Simulation summary

tetragonal Sr4SnS5 in I4/mmm
functional: PET-OMAD-S (machine-learned potential)
E_form: -1.85 eV per atom

hexagonal La2YScO6 in P-6m2
functional: r2SCAN+D3(BJ)
mean high-frequency relative permittivity: 3.540
polarization-averaged long-wavelength refractive index: 1.881
n_e − n_o: 0.239

orthorhombic ZrTa2Ge2Si4 in C222
functional: MACE-MPA-0 (machine-learned potential)
wavenumber of the lowest-lying optical phonon at the Brillouin zone centre (negative if imaginary): 109.7 cm^-1

tetragonal YScIn6 in P4/mmm
functional: PBEsol
stiffness matrix element C33: 112.8 GPa
stiffness matrix element C44: 37.06 GPa
Poisson's ratio (Voigt–Reuss–Hill average): 0.251
polycrystalline P-wave velocity: 3.987 km/s
aggregate shear-wave velocity V_S: 2.299 km/s
elastic Debye temperature θ_D: 266.2 K

tetragonal TaNbWMo in I4/mmm, (001) in-plane biaxial strain of -0.5%
functional: HSE06
wavenumber of the lowest-lying optical phonon at the Brillouin zone centre (negative if imaginary): 114.9 cm^-1

monoclinic Ag3AlGa2O6 in C2/m
functional: r2SCAN
atomic volume: 11.6 A^3/atom

orthorhombic WRuPtNi in Pmmm
functional: r2SCAN-L
remark: doubtful: it includes the strain energy of another functional's geometry
ΔE_mix vs. P4/mmm WRu2Ni and P4/mmm WPt2Ni: -69.01 meV per atom

Cd3Hg2Zn3S8 in P3m1
functional: r2SCAN
calculated minimum direct band gap: 0.993 eV

hexagonal ScAuO2 in P6_3/mmc, (0001) in-plane biaxial strain of +0.5%
functional: LAK
remark: doubtful
conduction-band effective mass: 0.65 m0

tetragonal Ga4GeSb2Te in I-42m
functional: r2SCAN
atomic volume: 27.7 A^3/atom

In3AlAs2SbP in Cm
functional: r2SCAN
conduction-band effective mass: 0.06 m0

rhombohedral Al5P2AsSb2 in R3m
functional: LDA
remark: doubtful: it includes the strain energy of another functional's geometry
E_form: -0.32 eV per atom

hexagonal HfMoSe2Te2 in P-6m2
functional: HSE06
remark: doubtful: it includes the strain energy of another functional's geometry
E_form: -0.59 eV per atom

CsKNaSb in P-3m1, -1.5% uniaxial strain along [11-20]
functional: PBEsol
strain-induced change in total energy: 0.694 meV per atom
σ (uniaxial, tension positive): -0.374 GPa

trigonal MgIr2Sn2 in P-3m1, (11-20) in-plane biaxial strain of +0.75%
functional: OFR2
calculated band gap E_g: 0.00 eV

orthorhombic TaW3Ru2 in Cmm2
functional: PBEsol
wavenumber of the lowest-lying optical phonon at the Brillouin zone centre (negative if imaginary): -144.5 cm^-1

MgH4O2Br2 in C2/m
functional: evGW@r2SCAN
calculated minimum direct band gap: 8.517 eV

half-Heusler TaRhSn
functional: PET-OMAD-S (machine-learned potential)
compression modulus: 173 GPa

monoclinic Sr2As2O2S3 in C2/m
functional: HSE06
calculated band gap E_g: 1.82 eV

tetragonal Ca2Pb3Bi2O2 in P-4m2
functional: HSE06
remark: without LO-TO splitting
ω_max(Γ): 323 cm^-1

monoclinic In2AlGaS4 in C2
functional: PBEsol
calculated band gap E_g: 0.38 eV

trigonal Pt3Ag2Cu in P-3m1
functional: r2SCAN
atomic volume: 15.2 A^3/atom

monoclinic Sr2SnPbBr8 in C2/m
functional: LDA (VWN)
calculated band gap E_g: 2.55 eV

orthorhombic La2Lu3ZrGa4 in C222
functional: OFR2
density of states N(E) averaged over approximately E_F ± 0.4 eV: 0.907 states/eV per atom